DFT results

compound, space group, method, remark, result
La2Fe5Co12, R-3m, DFT (r2SCAN), -, local magnetic moment on La -0.32 Bohr magnetons
SrIn2, P6_3/mmc, DFT (r2SCAN), "metallic, and in good metals electrons carry most of the heat", electronic part of the thermal conductivity at 300 K derived from the electrical resistivity via the W–F law 17 W/mK; K/G 1.25; vl 3.72 km s⁻¹; shear sound velocity 2.32 km s⁻¹; mean sound velocity vm 2.55 km s⁻¹; Debye characteristic temperature 245 K; glass limit of κ_lat 0.48 W/mK
Y3Zn4Sn4, Immm, DFT (r2SCAN), -, plasma frequency ωp 3.52 eV; RMS Fermi velocity 6.16 ×10⁵ m/s; ρλ 25.5 ×10⁻¹⁶ Ω m²; lowest free-carrier plasma energy 3.13 eV; highest plasma frequency ωp in any direction 3.73 eV; ρλ along the most favorable axis 22.9 ×10⁻¹⁶ Ω m²
C7H6Cl2N2O, P2_1/c, r2SCAN+rVV10 shifted to the HSE06 gap, -, "photon energy at which the direct absorption coefficient reaches 1 μm⁻¹ 5.01 eV; calculated absorption onset relative to the band gap 0.04 eV; photon energy at which the direct absorption coefficient reaches 10 μm⁻¹ 5.08 eV; direct absorption coefficient at 589 nm 0.00 per μm; ideal solar cell efficiency η (thickness L = 0.5 μm, direct absorption) 0.0 %"
RbTl2Sn2I7, Imm2, r2SCAN+rVV10, -, energy above the convex hull 73 meV/atom; cohesive energy of the solid 2.62 eV per atom; mass density 4.96 g/cm^3; SOC-corrected formation energy -0.694 eV per atom
Li4RhIn, P2_1/m, DFT (r2SCAN), -, average net Bader charge per Li atom 0.84 e; average net Bader charge per Rh atom -2.14 e; average net Bader charge per In atom -1.22 e
FeB-type TiSi, Pnma, DFT (r2SCAN), -, elastic modulus c44 99.8 GPa; elastic modulus c55 102 GPa; elastic modulus c66 154 GPa
PdN2O2, R-3m, r2SCAN+rVV10, -, ΔHf -0.27 eV per atom
SrAg2Sb2, P4/nmm, r2SCAN+rVV10, -, "absorption cross section per particle volume (C_abs/V) for a small sphere immersed in water, 400 to 700 nm 13 μm²/μm³; absorption cross section per particle volume (C_abs/V) for a small sphere immersed in water, 700 to 1350 nm 11 μm²/μm³"
Ni3Pt, C2/m, DFT (r2SCAN), -, CIE L* 86; a* 0.00; b* value 3; CIELAB chroma 3
RaVF6, C2/m, r2SCAN+U, -, magnetization M 0.12 μB per atom
Fe2PdI8, C2/m, r2SCAN+U+rVV10, -, magnitude of the spin contribution to the iron magnetic moment in the presence of SOC 3.76 Bohr magnetons